Within DFT-r2SCAN, Ge substituting for Si in YAu2Si2 in I4/mmm (1 in 10) is found to have an average DOS within approximately ±0.4 eV of the Fermi level of 0.234 states/eV per atom. Within r2SCAN+D3(BJ), a neutral Mo vacancy in MoTaS4 in P-6m2, No. 187 (supercell size: 24 atoms) is found to have an average DOS within approximately ±0.4 eV of the Fermi level of 0.653 states/eV per atom. A Sn substitutional on Ta (next to 12 Co and 4 Ta) in Co8Ta3Ti in P-4m2, No. 115 (1 of 6 replaced) was studied in DFT-PBEsol, where its average DOS within approximately ±0.4 eV of the Fermi level equals 1.375 states/eV per atom, its spin polarization near the Fermi level equals -17.13 %, its total spin magnetic moment of the cell equals 6.28 Bohr magnetons and its largest local magnetic moment (spin contribution) equals 0.443 Bohr magnetons. A neutral Ba vacancy in BaPtAl2 in R3m (32-atom cell) was studied in DFT-r2SCAN, where its average DOS within approximately ±0.4 eV of the Fermi level equals 0.533 states/eV per atom. Al4NiCo5Ta2 in I4/mmm, No. 139 was studied in DFT-PBEsol, where its average DOS within approximately ±0.4 eV of the Fermi level equals 0.605 states/eV per atom, its Voigt–Reuss–Hill shear modulus equals 107.7 GPa, its aggregate Young's modulus Y (VRH) equals 275.4 GPa, its highest Gamma-point phonon wavenumber of the calculated cell equals 396.1 cm^-1, its enthalpy of mixing ΔH_mix from the P4/mmm end members TaCo3Al2 and TaNi3Al2 equals 0.302 meV atom⁻¹ and its νH equals 0.278. Within r2SCAN+rVV10, neutral Zr on the Ni site (site 2 of 4) in Zn3Ni8Zr in P3m1, No. 156 (supercell size: 36 atoms) is found to have an average DOS within approximately ±0.4 eV of the Fermi level of 0.822 states/eV per atom. LaCu6Si2 in P4/mmm was studied in r2SCAN+SOC, where its average DOS within approximately ±0.4 eV of the Fermi level equals 0.349 states/eV per atom. An In substitutional on Ga in GaZnMn2 in P4/mmm, No. 123 (1 of 8 replaced) was studied in DFT-PBEsol, where its average DOS within approximately ±0.4 eV of the Fermi level equals 0.582 states/eV per atom, its spin polarization near the Fermi level equals -29.89 %, its total spin magnetic moment of the cell equals 41.93 Bohr magnetons and its largest local magnetic moment (spin contribution) equals 2.675 Bohr magnetons. Within optB88-vdW, Zn substituting for In (site 3 of 7) in In7N3P3As in Cm (1 in 14) is found to have an average DOS within approximately ±0.4 eV of the Fermi level of 0.128 states/eV per atom. Within DFT-HSE06, a neutral Ta vacancy (next to 8 Ta) in Ta5Rh in Cmmm (36-atom cell) is found to have an average DOS within approximately ±0.4 eV of the Fermi level of 0.606 states/eV per atom. PtCoY2C in P4/mmm, No. 123 was studied in HSE12, where its average DOS within approximately ±0.4 eV of the Fermi level equals 0.331 states/eV per atom. A Pb substitutional on Si in Al2ScSi in I-4m2, No. 119 (20% Pb doping) was studied in DFT-PBEsol, where its average DOS within approximately ±0.4 eV of the Fermi level equals 0.370 states/eV per atom. Within DFT-HSE06, a neutral Ba vacancy in RhIrBaP2 in I-4m2, No. 119 (supercell size: 25 atoms) is found to have an average DOS within approximately ±0.4 eV of the Fermi level of 0.349 states/eV per atom. TaSiC2 in Cm, No. 8 was studied in r2SCAN+SOC, where its average DOS within approximately ±0.4 eV of the Fermi level equals 0.307 states/eV per atom. Within TM, Cl substituting for C in Zr3AlC2 MAX phase in P63/mmc (1 in 12) is found to have an average DOS within approximately ±0.4 eV of the Fermi level of 0.348 states/eV per atom. SnGe7 in C2/m, No. 12 was studied in DFT-r2SCAN, where its average DOS within approximately ±0.4 eV of the Fermi level equals 0.033 states/eV per atom. Neutral Ti on the Al site in AlZnTi2 in P4/mmm, No. 123 (supercell size: 32 atoms) was studied in r2SCAN+D3(BJ), where its average DOS within approximately ±0.4 eV of the Fermi level equals 0.932 states/eV per atom. Within mBEEF, Cd2RbCsSb2 in P4mm, No. 99 is found to have an average DOS within approximately ±0.4 eV of the Fermi level of 0.121 states/eV per atom. Within HISS, Ga8NiCo3Ba4 in Cm, No. 8 is found to have an average DOS within approximately ±0.4 eV of the Fermi level of 0.496 states/eV per atom. ZnYMgCa in F-43m, No. 216 was studied in DFT-HSE06, where its average DOS within approximately ±0.4 eV of the Fermi level equals 0.566 states/eV per atom. Within DFT-r2SCAN, a neutral Mg vacancy (site 1 of 2) in Mg3Hf2TaN6 in C2/m (36-atom cell) is found to have an average DOS within approximately ±0.4 eV of the Fermi level of 0.101 states/eV per atom. Within DFT-PBEsol, a neutral Ru vacancy in RuMo3 in Pm-3n, No. 223 (supercell size: 32 atoms) is found to have an average DOS within approximately ±0.4 eV of the Fermi level of 1.046 states/eV per atom. WNb2Se2Te4 in P3m1, No. 156 was studied in vdW-DF-cx, where its average DOS within approximately ±0.4 eV of the Fermi level equals 0.633 states/eV per atom. Within MS1, a neutral Ga vacancy in GaCoFeSi in F-43m, No. 216 (supercell size: 32 atoms) is found to have an average DOS within approximately ±0.4 eV of the Fermi level of 0.196 states/eV per atom.